We ran r2SCAN on β-ytterbium borate (temp. 300 K) and found that its lattice component of thermal conductivity (κ_l) is 5.5 W/m-K, its isotopically pure lattice thermal conductivity is 5.7 W/m-K, its lattice thermal conductivity at a crystallite size of 100 nm is 3.9 W/m-K, its phonon thermal diffusivity is 2.3 mm²/s, its volumetric heat capacity at constant volume is 2.40 MJ/(m³ K) and its heat-capacity-weighted relative anharmonic linewidth (% of phonon frequency) is 2.0.